DFT results

r²SCAN+D3(BJ) predicts that monoclinic Mo$_{3}$S$_{6}$Te$_{2}$V (Pm, no. 6) (+1.6% uniaxial strain along [100]) has an average volume per atom of 20.0 A^3/atom.
GGA-PBE gives tetragonal BaO2 (I4/mmm) (+1.8% shear strain between [001] and [100]) a static ε$_{r}$ of 18.6. When unstrained BaO2 (C11, I4/mmm) is measured, the static permittivity is 10.7 (at 2 MHz).
r²SCAN gives monoclinic HfSe$_{4}$Zr (P2$_{1}$/m, no. 11) (-3% uniaxial strain along [100]) an average volume per atom of 23.1 A^3/atom.
GGA-PBE gives LuCr4Si2 (Pnnm) a magnetization M of 0.00 Bohr magnetons per atom.
GGA-PBEsol gives hexagonal Br$_{3}$CsTi (P6$_{3}$/mmc, no. 194) (+3% biaxial strain in the (0001) plane) a relative change in the (0001) interplanar spacing of -1.255 %.
GGA-PBEsol predicts that monoclinic CrMoSb$_{4}$ (P2/m, no. 10) (-1.5% biaxial strain in the (001) plane) has a magnetization M of 0.00 Bohr magnetons per atom.
rev-vdW-DF2 gives hexagonal iron selenide (P6$_{3}$mc, no. 186) an electronic DOS in a window of about ±0.2 eV centered on the Fermi energy of 0.796 states/eV per atom, a Fermi velocity averaged over the Fermi surface of 2.613 10⁵ m/s, a spin polarization near the Fermi level of -24.59 % and a highest spin magnetic moment among all atomic sites of 1.308 μ_B.
GGA-PBEsol predicts that hexagonal AlC$_{4}$SiTi$_{6}$ (P$\bar{6}$m2, no. 187) (+1% biaxial strain in the (0001) plane) (remark: doubtful: the average over energy may be far from the value at the Fermi level itself, and can even change the other way) has an electronic DOS in a window of about ±0.4 eV centered on the Fermi energy of 0.311 states/eV per atom.